Formula	Case	Method	Remark	Decadic logarithm of the rate coefficient in s⁻¹ for reaction out of the adsorbed state at 250 °C
OH-terminated amorphous SiO₂ (4.1 OH nm⁻²)	reaction O-[C4H12NSi]* + Ta(NMe2)5 → O-Ta(NMe2)4* + [C4H12NSi]NMe2 (Ta(NMe2)5 = pentakis(dimethylamido)tantalum) at a full inhibitor layer of bis(dimethylamino)dimethylsilane (bound by SiMe2(NMe2)2 + H* → SiC4H12N* + C2H7N; 2.1 per nm²), less one molecule per cell,, 1.45 nm² cell, gas at 10 Pa	transition-state theory on optB88-vdW//r2SCAN+rVV10	not checked against measurements; from a constrained structure, not a true saddle; one patch of a glass that a learned potential made; the reference layer relaxed to a lower form; the slab has a lower form; with estimated vibrations	-3.6
OH-terminated amorphous Al₂O₃ (7.2 OH nm⁻²)	reaction EtOH → OEt* + H* (by O-H scission; EtOH = ethanol), 1.11 nm² cell, gas at 10 Pa	transition-state theory on rev-vdW-DF2//r2SCAN+rVV10	this method missed its lab check on sticking probabilities; one patch of a glass that a learned potential made; the slab has a lower form; with estimated vibrations	8.8
OH-terminated amorphous HfO₂ (6.7 OH nm⁻²)	reaction O-H* + Hf(NMe2)4 → O-Hf(NMe2)3* + HNMe2 (Hf(NMe2)4 = tetrakis(dimethylamido)hafnium) at a full inhibitor layer of acetylacetone (enol) (bound by Hacac + OH* → C5H7O2* + H2O; 3.3 per nm²), 1.19 nm² cell, gas at 10 Pa	transition-state theory on rev-vdW-DF2//r2SCAN+rVV10	not checked against measurements; a surface atom is drawn up, over an unknown barrier; from a constrained structure, not a true saddle; one patch of a glass that a learned potential made; the top may be a constrained point on the way into the layer; the true top may be higher; with estimated vibrations	-10.9
amorphous Si₃N₄, surface groups: 4.3 NH₂/nm² + 4.3 NH/nm²	reaction Mo(CO)6 → Mo(CO)5* + CO at a full inhibitor layer of benzotriazole (bound by benzotriazole + NH2* → C6H4N3* + NH3; 3.4 per nm²), 1.16 nm² cell, gas at 10 Pa	transition-state theory on rev-vdW-DF2//r2SCAN+rVV10	not checked against measurements; a higher saddle may lie on the way; from a constrained structure, not a true saddle; its edge-sharing tetrahedra may be unusually reactive; one patch of a glass that a learned potential made; the constraint may raise the top; the slab has a lower form; with estimated vibrations	-21.4
clean (0001) facet of Ru	reaction AlMe3 → C3H8Al* + H* (by C-H scission; AlMe3 = trimethylaluminium) at a full inhibitor layer of acetic acid (bound by AcOH → C2H3O2* + ½ H2; 7.6 per nm²), 1.57 nm² cell, gas at 10 Pa	transition-state theory on rev-vdW-DF2//r2SCAN+rVV10	not checked against measurements; from a constrained structure, not a true saddle; the inhibitors move aside, over an unknown barrier; with estimated vibrations	-17.8